Ag2 As1 S4 Tl1 in I222 | HSE06 (remark: doubtful) | calculated electronic band gap: 2.2 eV
Fe in R-3m | HSE06 | calculated electronic band gap: 0.0 eV [experimental value: Fe (Im-3m): band gap 0 eV (a metal, no gap)]
BaCaCdPAs in Cmc21 | HSE06 | calculated electronic band gap: 1.5 eV
C1 Nb2 S1 Se1 in P3m1, ultrathin sheet, 3 ML | r2SCAN+rVV10 | calculated electronic band gap: 0.0 eV
Co8Au in I4/mmm, (001) surface, 5.3 Å film | HISS | calculated electronic band gap: 0.0 eV
Co2Zr2TiGe4 in Cm | HSE06 | calculated electronic band gap: 0.0 eV
VPtB in Cmcm, (001) surface, 7.3 Å film | HSE06 | calculated electronic band gap: 0.0 eV
W3Ir in Pm-3n | PBEsol | calculated electronic band gap: 0.0 eV [experimental value: W3Ir (phase not stated): band gap 0 eV (a metal, no gap)]